With r2SCAN, we obtain for SrInIrO6 (No. 163) a shear modulus of 34.9 GPa, a Young's modulus of 92.5 GPa, a Poisson ratio of 0.32, a density of 6.17 g/cm³, a hydrostatic bulk modulus of 75.3 GPa and a universal anisotropy index of 1.3.
With r2SCAN, we obtain for La2Pt8B (No. 38) a shear modulus of 61.0 GPa, a Young's modulus of 164 GPa, a Poisson ratio of 0.35, a density of 15.6 g/cm³, a hydrostatic bulk modulus of 177 GPa and a universal anisotropy index of 0.60.
Calculations on Pd4Ga3Ge (No. 146) with r2SCAN yield a shear modulus of 58.6 GPa, a Young's modulus of 154 GPa, a Poisson ratio of 0.32, a density of 9.85 g/cm³, a hydrostatic bulk modulus of 141 GPa and a universal anisotropy index of 0.01.
With r2SCAN, we obtain for HfSb (No. 63) a shear modulus of 63.5 GPa, a Young's modulus of 159 GPa, a Poisson ratio of 0.25, a density of 10.9 g/cm³, a hydrostatic bulk modulus of 103 GPa and a universal anisotropy index of 0.78.
Calculations on Cu3AlS4 (No. 121) with r2SCAN yield a shear modulus of 24.1 GPa, a Young's modulus of 66.3 GPa, a Poisson ratio of 0.38, a density of 4.01 g/cm³, a hydrostatic bulk modulus of 88.6 GPa and a universal anisotropy index of 2.0.
Calculations on Mg6Pd5Zn (Immm) with r2SCAN yield a shear modulus of 33.2 GPa, a Young's modulus of 89.3 GPa, a Poisson ratio of 0.34, a density of 6.45 g/cm³, a hydrostatic bulk modulus of 94.8 GPa and a universal anisotropy index of 3.6.
With r2SCAN, we obtain for MgIr2Cu (C2/m) a shear modulus of 76.0 GPa, a Young's modulus of 202 GPa, a Poisson ratio of 0.33, a density of 13.9 g/cm³, a hydrostatic bulk modulus of 197 GPa and a universal anisotropy index of 1.8.
Calculations on ilmenite-type TlSbO3 (No. 148) with r²SCAN+rVV10 yield a shear modulus of 26.0 GPa, a Young's modulus of 65.0 GPa, a Poisson ratio of 0.25, a density of 7.21 g/cm³, a hydrostatic bulk modulus of 25.7 GPa and a universal anisotropy index of 3.7.
With r2SCAN, we obtain for ordered CoGa0.2Al0.8 (No. 123) a shear modulus of 129 GPa, a Young's modulus of 311 GPa, a Poisson ratio of 0.21, a density of 6.85 g/cm³, a hydrostatic bulk modulus of 176 GPa and a universal anisotropy index of 0.22.
Calculations on Sc3Fe2Si3 (No. 63) with r2SCAN yield a shear modulus of 85.1 GPa, a Young's modulus of 203 GPa, a Poisson ratio of 0.19, a density of 4.29 g/cm³, a hydrostatic bulk modulus of 109 GPa and a universal anisotropy index of 0.14.
Calculations on MnSn(PO4)2 (No. 11) with r²SCAN+U yield a shear modulus of 38.5 GPa, a Young's modulus of 89.3 GPa, a Poisson ratio of 0.16, a density of 4.07 g/cm³, a hydrostatic bulk modulus of 43.2 GPa and a universal anisotropy index of 0.50.
With r²SCAN+rVV10, we obtain for C5H7ClNO4PZn (No. 14) a shear modulus of 8.7 GPa, a Young's modulus of 23.0 GPa, a Poisson ratio of 0.32, a density of 2.15 g/cm³, a hydrostatic bulk modulus of 19.4 GPa and a universal anisotropy index of 1.2.
Calculations on SrAg2SnSe3S (No. 1) with r²SCAN+rVV10 yield a shear modulus of 14.2 GPa, a Young's modulus of 38.0 GPa, a Poisson ratio of 0.34, a density of 5.58 g/cm³, a hydrostatic bulk modulus of 38.0 GPa and a universal anisotropy index of 0.75.
Calculations on La3NiAlS7 (No. 173) with r2SCAN yield a shear modulus of 28.1 GPa, a Young's modulus of 72.7 GPa, a Poisson ratio of 0.29, a density of 4.43 g/cm³, a hydrostatic bulk modulus of 57.3 GPa and a universal anisotropy index of 1.3.
Calculations on CaIrN (No. 131) with r2SCAN yield a shear modulus of 58.6 GPa, a Young's modulus of 151 GPa, a Poisson ratio of 0.29, a density of 8.23 g/cm³, a hydrostatic bulk modulus of 87.4 GPa and a universal anisotropy index of 4.7.
Calculations on CaLa2PdO6 (No. 14) with r2SCAN yield a shear modulus of 60.6 GPa, a Young's modulus of 160 GPa, a Poisson ratio of 0.32, a density of 6.32 g/cm³, a hydrostatic bulk modulus of 146 GPa and a universal anisotropy index of 0.56.
With r2SCAN, we obtain for Nb5Rh4Pd (No. 123) a shear modulus of 80.1 GPa, a Young's modulus of 215 GPa, a Poisson ratio of 0.34, a density of 10.4 g/cm³, a hydrostatic bulk modulus of 228 GPa and a universal anisotropy index of 2.1.
With r2SCAN, we obtain for LaRhAs (No. 109) a shear modulus of 31.8 GPa, a Young's modulus of 87.2 GPa, a Poisson ratio of 0.37, a density of 7.96 g/cm³, a hydrostatic bulk modulus of 112 GPa and a universal anisotropy index of 0.10.
Calculations on BaP2 (No. 7) with r²SCAN+rVV10 yield a shear modulus of 23.8 GPa, a Young's modulus of 59.1 GPa, a Poisson ratio of 0.24, a density of 4.14 g/cm³, a hydrostatic bulk modulus of 37.8 GPa and a universal anisotropy index of 0.36.
Calculations on Sr8Mn2FeN8 (No. 12) with r2SCAN yield a shear modulus of 35.7 GPa, a Young's modulus of 90.7 GPa, a Poisson ratio of 0.27, a density of 4.52 g/cm³, a hydrostatic bulk modulus of 64.5 GPa and a universal anisotropy index of 0.26.
With r2SCAN, we obtain for delta-Pd2Al3 (P-3m1) a shear modulus of 74.1 GPa, a Young's modulus of 189 GPa, a Poisson ratio of 0.28, a density of 6.14 g/cm³, a hydrostatic bulk modulus of 141 GPa and a universal anisotropy index of 0.12. In experiments on it, the density is 6.132 g/cm³ (X-ray).
Calculations on Mn2PdPt9 (P4/mmm) with r2SCAN yield a shear modulus of 84.3 GPa, a Young's modulus of 226 GPa, a Poisson ratio of 0.34, a density of 18.2 g/cm³, a hydrostatic bulk modulus of 233 GPa and a universal anisotropy index of 0.33.
Calculations on CsCl-type RhZn with r2SCAN yield a shear modulus of 83.6 GPa, a Young's modulus of 220 GPa, a Poisson ratio of 0.31, a density of 10.5 g/cm³, a hydrostatic bulk modulus of 196 GPa and a universal anisotropy index of 0.70.
Calculations on La2WO6 (No. 14) with r2SCAN yield a shear modulus of 34.9 GPa, a Young's modulus of 89.3 GPa, a Poisson ratio of 0.28, a density of 6.74 g/cm³, a hydrostatic bulk modulus of 55.6 GPa and a universal anisotropy index of 1.6.
Calculations on NbFe4Pt (No. 216) with r2SCAN yield a shear modulus of 99.4 GPa, a Young's modulus of 256 GPa, a Poisson ratio of 0.29, a density of 10.8 g/cm³, a hydrostatic bulk modulus of 201 GPa and a universal anisotropy index of 0.32.
With r2SCAN, we obtain for V2CoIr2CuAl2 (No. 115) a shear modulus of 81.1 GPa, a Young's modulus of 217 GPa, a Poisson ratio of 0.34, a density of 10.5 g/cm³, a hydrostatic bulk modulus of 221 GPa and a universal anisotropy index of 2.6.
With r²SCAN+rVV10, we obtain for Cd3BeTe4 (No. 121) a shear modulus of 18.0 GPa, a Young's modulus of 47.9 GPa, a Poisson ratio of 0.33, a density of 5.73 g/cm³, a hydrostatic bulk modulus of 46.6 GPa and a universal anisotropy index of 0.72.
With r2SCAN, we obtain for TmPdAs (No. 62) a shear modulus of 57.4 GPa, a Young's modulus of 149 GPa, a Poisson ratio of 0.30, a density of 10.5 g/cm³, a hydrostatic bulk modulus of 120 GPa and a universal anisotropy index of 0.13.
With r2SCAN, we obtain for Sr3SbBO3 (No. 194) a shear modulus of 38.6 GPa, a Young's modulus of 94.6 GPa, a Poisson ratio of 0.23, a density of 4.35 g/cm³, a hydrostatic bulk modulus of 56.1 GPa and a universal anisotropy index of 0.20.
With r2SCAN, we obtain for Y2RuAuAl4 (Amm2) a shear modulus of 49.9 GPa, a Young's modulus of 127 GPa, a Poisson ratio of 0.28, a density of 6.27 g/cm³, a hydrostatic bulk modulus of 91.8 GPa and a universal anisotropy index of 0.67.
Calculations on BaPdSi2 (No. 59) with r2SCAN yield a shear modulus of 26.9 GPa, a Young's modulus of 71.0 GPa, a Poisson ratio of 0.32, a density of 5.45 g/cm³, a hydrostatic bulk modulus of 64.1 GPa and a universal anisotropy index of 2.9.
With r²SCAN+U, we obtain for SrLa2Mn2O7 (No. 107) a shear modulus of 81.0 GPa, a Young's modulus of 207 GPa, a Poisson ratio of 0.28, a density of 6.30 g/cm³, a hydrostatic bulk modulus of 155 GPa and a universal anisotropy index of 0.01.